DFT results

crystal	system	method	remark	result
layered hexagonal polymorph of GaN with its layers kept planar	film constrained in plane to the (0001) net of the wurtzite phase, equibiaxial strain +3%	LDA	not checked against measurements	lattice constant a 3.247 Å; lattice constant c 4.749 Å
reaction SiCl2SiCl3* → SiCl3* + SiCl2* on Si-terminated tetragonal MoSi2(112) precovered with 3.2 CH per nm²	cell cross-section 1.24 nm^2	harmonic transition-state theory on RPBE//rev-vdW-DF2	the barrier may be too high, as the path starts above the reactants' lowest state; the surface itself rearranges	log10 of the forward rate constant in s⁻¹ (200 °C) -1.3; log10 of the forward rate constant in s⁻¹ (300 °C) 1.0; log10 of the forward rate constant in s⁻¹ (400 °C) 2.7
the reaction Al(C2H5)* + H* → Al* + C2H6* on Al/Co-terminated CoAl(110)	-	harmonic transition-state theory on RPBE//rev-vdW-DF2	-	log10 of the forward rate constant in s⁻¹ (200 °C, per site at unit coverages) -8.8; log10 of the forward rate constant in s⁻¹ (300 °C, per site at unit coverages) -5.0; log10 of the forward rate constant in s⁻¹ (400 °C, per site at unit coverages) -2.3; log10 of the backward rate constant in s⁻¹ (300 °C, per site at unit coverages) 2.8
amorphous In-Ga-Zn oxide (In:Ga:Zn = 3:1:2)	O atom (bonded to 2 In and 2 Zn; 3.40 Å from the defect) at an O vacancy (charge 0; the missing O was bonded to 2 In and 1 Ga; nearest metals In at 1.7 Å, In at 2.3 Å, Ga at 2.4 Å, Ga at 3.1 Å and Zn at 3.5 Å)	LAK on r²SCAN geometries	such values missed their lab check; a learned potential made the glass; it may ionize in a larger cell; the sign means little, as η is near 1	quadrupole coupling C_Q of ¹⁷O -1.95 MHz
wz-AlN with a cation-site In concentration of 50%	fully relaxed, single Al24In24N48 SQS	r2SCAN	the same calculation in r2SCAN+rVV10 missed its lab check	optical permittivity perpendicular to c 5.49; optical permittivity along c 5.73
the transition state of the gas-phase ligand exchange SiH(CH3)3 + AlH3 → SiH2(CH3)2 + AlH2(CH3)	singlet path	ωB97X-D3(BJ)	-	Al-C distance (forming bond) 2.05 Å; Al-C Mayer bond order (forming bond) 0.69
a-InGaZnO4	O atom (neighbours Ga at 1.84 Å (which has 3 O), Zn at 1.97 Å (4 O), In at 2.15 Å (4 O); 2.6 Å from the defect) at an O vacancy holding one H (charge 0; as H on metal; the missing O was bonded to 1 Ga and 2 Zn; nearest metals Ga at 1.7 Å, Zn at 2.1 Å, In at 2.6 Å, Zn at 3.0 Å and Zn at 3.4 Å)	r2SCAN	a learned potential made the glass; this form is never the stable one in HSE06	net s spin on the atom (in its PAW sphere) 0.009 electrons; net p spin on the atom (in its PAW sphere) 0.087 electrons
clean Si0.25Ge0.75(001)-2×1	band of the rock of GeH3 bonded to Si (mixed with the motion of the slab's own bonds; 2 modes per cell) at the reacting site after the step GeH4(g) → GeH3* + H* (at the two atoms of one dimer (bare Si and bare Si)), supercell cross-section 2.5 nm²	rev-vdW-DF2	the product may have lower forms	harmonic wavenumber (intensity-weighted mean) 447 cm-1
layered hexagonal (held flat) AlN with B on 8.33% of the cation sites	clamped to the wurtzite phase's (0001) plane at +2% biaxial strain, one quasi-random Al44B4N48 cell	r²SCAN+rVV10	not checked against measurements	energy relative to the wurtzite film 286.0 meV per formula unit
α-cristobalite SiO2(101) surface with a single-silanol density of 4.9 nm⁻²	reaction O-H* + SiMe3(NC4H8) → O-SiMe3* + pyrrolidine (first ligand exchange), periodic surface cell, 1.63 nm²	HSE06-D3(BJ)//r²SCAN+rVV10	r2SCAN+rVV10 missed its lab check on barriers; a higher saddle may lie on the way; a lower path may exist	activation barrier (from the adsorbed state) 0.54 eV; transition-state energy (relative to the separated reactants) -0.57 eV
amorphous Al2O3 with 7.2 OH per nm²	Si atom (in C3H9Si; bonded to 3 C, and to O of the surface) of the adsorbed product of the step O-H* + SiMe3(NMe2) → O-SiMe3* + HNMe2, coverage 0.90 per nm²	HSE06 ΔSCF on r²SCAN+rVV10 geometries	not checked against measurements; one small patch, and a learned potential made the glass; the surface is metastable, as it has a lower form; the product may have lower forms	core-level Si 2p3/2 binding-energy shift (relative to Si bonded to N and 3 C in gaseous SiMe3(NMe2)) -0.64 eV
organosilicate glass (SiCOH) with 25% of the bridging O atoms replaced by CH$_{2}$ (Si$_{32}$C$_{16}$O$_{48}$H$_{32}$ supercell)	one H2O molecule, in the ring of 8 Si, 2 C and 6 O forming one cell's limiting constriction, whose centre lies 1.51 Å from the nearest atom of the undistorted network, shortest contact 1.78 Å for H···O	r²SCAN on r²SCAN+rVV10 geometries	not checked against measurements; the glass is a bond-switching model	barrier to permeation (highest point of the easiest path through the glass, relative to the free gas) 0.19 eV; barrier to diffusion (highest point of the easiest path through the glass, relative to the lowest site) 0.54 eV